Computed values

## Si, Se–Ni defect pair (Se_Si–Niᵢ), N↑ − N↓ equivalent to 1 μB at q = +1 and 0 μB at q = 0
DD-r2SCAN results
remark: such barriers missed their lab check, and real ones can be far lower
Marcus capture barrier (electron capture at charge +1): 0.69 eV